{"compound": "BaTiO3 (perovskite, 8 f.u. cell, 1 Na in place of Ba, 1 Ta in place of Ti)", "system": "one SQS configuration, stress-free cell, SG Cm, axes ordered a ≤ b ≤ c (pseudocubic), single domain, 0 K, fixed strain", "method": "DFT (LDA)", "remark": "the same calculation in r2SCAN+rVV10 missed its lab check; the cell is polar, so this may be a frozen ferroelectric's response", "average static permittivity ⟨ε_s⟩": 75.9, "static dielectric tensor component ε_aa": 80.5, "static permittivity ε_b": 80.5, "total (ionic + electronic) dielectric constant in the c direction": 66.9}
{"compound": "tetragonal (P42/nmc) ZrO2 with Ce on 12.5% of the cation sites, with the dopants filling adjacent cation planes in turn, normal to the polar phase's a axis", "system": "stress-free, Zr28Ce4O64 cell", "method": "DFT-PBEsol", "remark": "the same calculation in r2SCAN+rVV10 missed its lab check", "orientationally averaged static dielectric constant, clamped cell": 52.3, "lowest principal clamped static permittivity ε^S": 21.9, "intermediate principal static κ at fixed strain": 66.6, "largest principal static relative permittivity ε^S": 68.4}
{"compound": "tetragonal (P42/nmc) phase of HfO2 doped with Tb on 18.8% of cation sites, with 4.69% of the O sites vacant for charge compensation", "system": "no applied stress, one SQS realization with cell contents Hf26Tb6O61", "method": "DFT (LDA)", "remark": "the same calculation in r2SCAN+rVV10 missed its lab check; the tetragonal cell is distorted, and is tetragonal only on average; linear only in small fields; functionals disagree widely; nearer to cubic than to tetragonal", "orientationally averaged static dielectric constant, clamped cell": 27.8, "lowest principal clamped static permittivity ε^S": 25.5, "intermediate principal static κ at fixed strain": 26.4, "largest principal static relative permittivity ε^S": 31.3}
{"compound": "monoclinic (P21/c) ZrO2 with Ga on 9.38% of the cation sites and V on 9.38% of the cation sites", "system": "stress-free, one quasi-random Zr26Ga3V3O64 cell", "method": "DFT-r2SCAN", "orientationally averaged static dielectric constant, clamped cell": 22.4, "lowest principal clamped static permittivity ε^S": 17.3, "intermediate principal static κ at fixed strain": 23.7, "largest principal static relative permittivity ε^S": 26.3}
{"compound": "Sc+P co-substituted HfO2 with the tetragonal P42/nmc structure (cation-site fractions: 6.25% Sc, 6.25% P)", "system": "no applied stress, one SQS realization with cell contents Hf28Sc2P2O64", "method": "DFT-HSE06", "remark": "the same calculation in r2SCAN+rVV10 missed its lab check; the tetragonal cell is distorted, and is tetragonal only on average; the cell is held, and may deform if free; linear only in small fields", "orientationally averaged static dielectric constant, clamped cell": 34.4, "lowest principal clamped static permittivity ε^S": 24.8, "intermediate principal static κ at fixed strain": 30.6, "largest principal static relative permittivity ε^S": 47.8}
{"compound": "tetragonal (P42/nmc) Hf0.25Zr0.75O2 doped with 6.25 at.% Ti (cation basis)", "system": "no applied stress, one SQS realization with cell contents Zr23Hf7Ti2O64", "method": "DFT-HSE06", "remark": "the same calculation in r2SCAN+rVV10 missed its lab check; the cell is held, and may deform if free", "orientationally averaged static dielectric constant, clamped cell": 58.9, "lowest principal clamped static permittivity ε^S": 18.8, "intermediate principal static κ at fixed strain": 67.9, "largest principal static relative permittivity ε^S": 90.0}
{"compound": "monoclinic HfO2 (P21/c) alloyed with Sr and Mo at 6.25% and 6.25% of the metal sites, respectively", "system": "no applied stress, one SQS realization with cell contents Hf28Sr2Mo2O64", "method": "r2SCAN+rVV10", "orientationally averaged static dielectric constant, clamped cell": 19.9, "lowest principal clamped static permittivity ε^S": 16.0, "intermediate principal static κ at fixed strain": 21.2, "largest principal static relative permittivity ε^S": 22.4}
{"compound": "vacancy-compensated La-doped Pca2₁ HfO2 (La on 6.25% of cation sites, vacancies on 1.56% of O sites) with the dopants filling adjacent cation planes normal to b in turn", "system": "Hf30La2O63 supercell, cell shape and volume relaxed to zero stress", "method": "DFT-HSE06", "orientationally averaged static dielectric constant, clamped cell": 22.5, "static dielectric constant along the long a axis at fixed strain": 19.8, "static dielectric tensor component ε_22 at constant strain": 23.7, "ε_33^S (static, polar axis c)": 24.2}
{"compound": "monoclinic Hf0.5Zr0.5O2 (P21/c) alloyed with Ba and Ta at 3.12% and 6.25% of the metal sites, respectively", "system": "no applied stress, one SQS realization with cell contents Zr15Hf14Ta2BaO64", "method": "DFT-PBEsol", "orientationally averaged static dielectric constant, clamped cell": 20.7, "lowest principal clamped static permittivity ε^S": 16.6, "intermediate principal static κ at fixed strain": 21.8, "largest principal static relative permittivity ε^S": 23.8}
{"compound": "polar orthorhombic Hf0.5Zr0.5O2 (space group Pca2_1) with 6.25% of the cations replaced by La and 3.12% of the anions replaced by Cl", "system": "no applied stress, one SQS realization with cell contents Hf15Zr15La2O62Cl2", "method": "DFT-HSE06", "orientationally averaged static dielectric constant, clamped cell": 24.1, "static dielectric constant along the long a axis at fixed strain": 21.3, "static dielectric tensor component ε_22 at constant strain": 25.0, "ε_33^S (static, polar axis c)": 26.2}
{"compound": "tetragonal (P42/nmc) Hf0.5Zr0.5O2 with Y on 3.12% of the cation sites and F on 1.56% of the anion sites", "system": "stress-free, one quasi-random Zr16Hf15YO63F cell", "method": "DFT (LDA)", "remark": "the same calculation in r2SCAN+rVV10 missed its lab check; functionals disagree widely", "orientationally averaged static dielectric constant, clamped cell": 45.9, "lowest principal clamped static permittivity ε^S": 19.6, "intermediate principal static κ at fixed strain": 57.8, "largest principal static relative permittivity ε^S": 60.3}
{"compound": "B-doped anatase TiO2 with 1 B on the Ti sublattice and 1 H at interstitial sites per 16 f.u.", "system": "space group P1, lowest-energy configuration sampled, fully relaxed at zero pressure, a ≤ b in the parent anatase frame, single domain, strain held fixed, 0 K", "method": "DFT-PBEsol", "remark": "the same calculation in r2SCAN+rVV10 missed its lab check", "average static permittivity ⟨ε_s⟩": 46.7, "static dielectric tensor component ε_aa": 58.3, "static permittivity ε_b": 55.2, "total (ionic + electronic) dielectric constant in the c direction": 26.6}
{"compound": "monoclinic ZrO2 (P21/c) alloyed with Mg and Nb at 6.25% and 12.5% of the metal sites, respectively", "system": "no applied stress, one SQS realization with cell contents Zr26Nb4Mg2O64", "method": "DFT-r2SCAN", "orientationally averaged static dielectric constant, clamped cell": 21.4, "lowest principal clamped static permittivity ε^S": 17.5, "intermediate principal static κ at fixed strain": 22.3, "largest principal static relative permittivity ε^S": 24.5}
{"compound": "Hf0.5Zr0.5O2 (polar orthorhombic Pca2₁) doped with Zn on 3.12% of the cation sublattice and charge-balanced by vacancies on 1.56% of O sites", "system": "(111) layer biaxially strained by +2%, one Zr16Hf15ZnO63 quasirandom cell, no configurational averaging", "method": "DFT-r2SCAN", "remark": "not checked against measurements", "orientationally averaged static dielectric constant, clamped cell": 26.6, "out-of-plane static relative permittivity of the film, strain-clamped": 24.8, "mean high-frequency relative permittivity": 4.82, "static dielectric constant along the long a axis at fixed strain": 21.4, "static dielectric tensor component ε_22 at constant strain": 28.9, "ε_33^S (static, polar axis c)": 29.7}
{"compound": "La,Y-codoped m-HfO2 (P21/c), 3.12% La and 3.12% Y per cation site, compensating V_O on 1.56% of O sites", "system": "no applied stress, one SQS realization with cell contents Hf30LaYO63", "method": "r2SCAN+rVV10", "orientationally averaged static dielectric constant, clamped cell": 17.7, "lowest principal clamped static permittivity ε^S": 14.9, "intermediate principal static κ at fixed strain": 18.6, "largest principal static relative permittivity ε^S": 19.6}
{"compound": "La,W-codoped polar orthorhombic HfO2 (Pca2₁) with 6.25% La and 3.12% W on the cation sites", "system": "no applied stress, one SQS realization with cell contents Hf29La2WO64", "method": "DFT-HSE06", "orientationally averaged static dielectric constant, clamped cell": 23.5, "static dielectric constant along the long a axis at fixed strain": 19.9, "static dielectric tensor component ε_22 at constant strain": 26.2, "ε_33^S (static, polar axis c)": 24.4}